First-principles data

Q: What does rev-vdW-DF2 give for the reaction SiHN(C(CH3)(NCH(CH3)2))(CH(CH3)2)* → iPr-amd* + SiH* on Cu(111) (iPr-amd: N,N'-diisopropylacetamidinate) (remark: this method missed its lab check)?
A: The transition-state energy relative to the adsorbed reactant is 0.56 eV.

Task: estimate the rev-vdW-DF2 result for the elementary step SiBrCl2* + * → SiCl2* + Br* on NbSi2(10-12) with Si termination (remark: this method missed its lab check).
Answer: transition-state energy relative to the adsorbed reactant 0.16 eV